- Ag₃Ge₁₅O₂₆ in Pm: r²SCAN calculated density 6.41 g cm⁻³, energy above the lowest-energy combination of other phases 51 meV atom⁻¹, cohesive energy (E_coh) 4.76 eV per atom, DOS at the Fermi level 0.07 per eV per atom
- Be4Ge3O10 in Pmn21, temperature: 300, mass of: Be, mass: 36.0: Boltzmann equation in r2SCAN, with Be's mass set to 36 κ_l,avg (300 K, BTE, r2SCAN, mass of one element modified) 17.13 W/m·K, largest eigenvalue of κ_lat (r2SCAN, phonon BTE, T = 300 K, one element's mass altered) 25.18 W/m·K, smallest principal component of the lattice thermal conductivity tensor at room temperature from the Boltzmann transport equation with r²SCAN and a modified mass for one element 9.78 W/m·K, ratio of κ_ph along the most conductive direction to that along the least conductive at room temperature with one element assigned a different mass (Boltzmann transport, r²SCAN meta-GGA) 2.58, mean phonon thermal conductivity of the isotopically pure crystal at room temperature from the Boltzmann transport equation in r2SCAN, with the mass of one element altered 17.49 W/m·K, mean fractional linewidth ⟨Γ/ω⟩ at room temperature from the phonon BTE (r2SCAN, one element assigned a different mass) 1.15 %